HfZrTiSe6, 2D sheet, +2.4% biaxial strain in its plane by r2SCAN meta-GGA -> ionization potential 6.0 eV
ScTeCl, 2D sheet, +1.2% uniaxial strain in its plane, at right angles to a shortest lattice vector by HSE06 hybrid DFT -> ionization potential 7.5 eV
Ga2TeSe, 2D sheet, +1% uniaxial strain in its plane, at right angles to a shortest lattice vector by r2SCAN meta-GGA (remark: doubtful) -> ionization potential 5.8 eV
GeSnS2Se2, 2D sheet by r2SCAN meta-GGA -> ionization potential 6.2 eV
SnBr2, 2D sheet by PW91 -> ionization potential 6.6 eV
GaTe, 2D sheet, -2.4% biaxial strain in its plane by GGA-PBEsol -> ionization potential 5.2 eV
InCl3, 2D sheet, on the lattice of InBr3 by rSCAN -> ionization potential 8.7 eV
SnGeF8, sheet by r2SCAN meta-GGA -> ionization potential 11.2 eV
GaS, 2D sheet, +0.5% uniaxial strain in its plane, at right angles to a shortest lattice vector by RPBE -> ionization potential 6.0 eV
CuAlI4, sheet, -0.5% biaxial strain in its plane by PW91 -> ionization potential 4.8 eV
NbOBrI, 2D sheet by GGA-PBE -> ionization potential 5.3 eV
HfZrSe4, 2D sheet, +2.4% uniaxial strain in its plane, at right angles to a shortest lattice vector by GGA-PBE -> ionization potential 5.5 eV
PbO, 2D sheet by HSE06@PBE -> ionization potential 5.4 eV
BiSbS3, 2D sheet, +1.5% biaxial strain in its plane by HSE06@PBE (remark: doubtful) -> ionization potential 6.6 eV
Sn3PbO4, 2D sheet, +1.6% uniaxial strain in its plane, at right angles to a shortest lattice vector, other dimensions held by GGA-PBEsol (remark: doubtful) -> ionization potential 5.4 eV
Tl2ClI, 2D sheet, +6% biaxial strain in its plane by DFT-LDA (remark: doubtful) -> ionization potential 5.4 eV